1. Mg2STe (P3m1), -1% biaxial strain in the (0001) plane: GLLB-SC computed band gap 3.35 eV